Simulation summary

At the DFT-PBEsol level, Ni2GaP in P21/c shows a θD from elastic constants of 423.9 K. According to DFT-PBEsol, TlCdCrCl6 in P312 has a θD from elastic constants of 157.7 K. At the DFT-r2SCAN level, Ag2In4BiSbTe4 in C222 shows a θD from elastic constants of 163.8 K. According to DFT-PBEsol, Zn2ZrSn3O10 in Cm has a θD from elastic constants of 422.2 K. At the DFT-PBEsol level, CuBi3O6 in P2/m shows a θD from elastic constants of 271.8 K. According to EAM (force field), Fe3Co2Ni5 in P2/m has a θD from elastic constants of 402.0 K. According to DFT-PBEsol, V10Co in C2/m has a θD from elastic constants of 385.7 K. According to DFT-PBEsol, VMnRuZn in F-43m (remark: doubtful) has a θD from elastic constants of 420.3 K. According to PET-OMAD-S (machine-learned potential), CdAl4SbP3Se in Pm has a θD from elastic constants of 340.2 K. According to DFT-PBEsol, LaAuGaAl2 in Imm2 has a θD from elastic constants of 304.5 K. According to DFT-HSE06, MoCo2Cu in I4/mmm has a θD from elastic constants of 481.5 K. According to DFT-PBEsol, Ta2MoN3 in Pmc21 has a θD from elastic constants of 490.8 K.